{"formula": "Sb2TeS2", "sg": "C2/m, #12", "xc": "rev-vdW-DF2", "net moment [μB per atom]": 0.00}
{"formula": "Hg4Se3S", "sg": "Pmn21, #31", "xc": "r2SCAN+rVV10", "net moment [μB per atom]": 0.00}